First-principles data

| Formula | Space group | System | Method | Remark | Result |
|---|---|---|---|---|---|
| Cs2Li4WO6 | No. 164 | - | DD-PBE0 | - | calculated electronic band gap 5.53 eV |
| Sc2MnAuC | No. 123 | - | GGA-PBEsol | not the ground state | calculated electronic band gap 0.00 eV |
| MgAg2Zn6 | C2/m | - | SevenNet-0 (machine-learned potential) | - | mean atomic volume 16.5 Å^3/atom |
| cubic Laves phase NbCo2 | - | - | LAK | - | electronic DOS in a window of about ±0.2 eV centered on the Fermi energy 1.403 states/eV per atom |
| La3YIn4 | No. 123 | - | revTPSS | - | electronic DOS in a window of about ±0.2 eV centered on the Fermi energy 0.550 states/eV per atom |
| WO2 | No. 141 | - | r²SCAN | - | electronic DOS in a window of about ±0.2 eV centered on the Fermi energy 0.281 states/eV per atom |
| Ge3Si3C2 | Pm | - | AM05 | - | electronic DOS in a window of about ±0.2 eV centered on the Fermi energy 0.162 states/eV per atom |
| MgHgZnTe3 | Imm2 | +1.8% shear strain between [010] and [001] | r²SCAN | - | hole effective mass (harmonic mean over directions) 0.246 m_e; E_strained − E_unstrained 0.708 meV atom⁻¹; shear stress component 0.392 GPa |
| Tl2WBr6 | No. 225 | - | HSE | - | mean atomic volume 31.6 Å^3/atom |
| Pb2NbIrO6 | No. 123 | P4/mmm site ordering, fraction of unlike pairs = 67% | r²SCAN | - | mean atomic volume 13.0 Å^3/atom |
| PbCd2ZnSe4 | No. 1 | P1 site ordering, fraction of unlike pairs = 58% | PET-OMat-S+D3(BJ) (machine-learned potential) | - | θD from elastic constants 152.1 K |
| C22H18O2 | No. 2 | at 2 gigapascals | PBEsol+D3(BJ) | doubtful | hole effective mass (harmonic mean over directions) 3.775 m_e |
| Mo3Ir2Ni | P-6m2 | - | r²SCAN | - | crystal density 14.17 g/cm3; average nearest-neighbor distance 2.680 angstrom; a 2.746 angstrom; c-axis lattice parameter 13.12 angstrom; average nearest-neighbor distance at the 12-coordinate Ir site 2.744 angstrom |
| TiCo5 | No. 216 | - | r²SCAN | doubtful | elastic constant C44 95.17 GPa; maximum atom-resolved spin moment 1.884 μ_B; VRH Poisson's ratio 0.305; polycrystalline longitudinal elastic wave velocity vl 5.942 km s⁻¹; transverse elastic wave velocity in the polycrystal 3.144 km s⁻¹; θD from elastic constants 459.6 K |
| SrCr2O5 | No. 11 | - | HISS | - | mean atomic volume 12.9 Å^3/atom |
| Ti5Co4Al | No. 123 | - | EAM (force field) | doubtful: it relaxed to a cell whose proportions differ from the given one's by over 8% | mean atomic volume 14.8 Å^3/atom |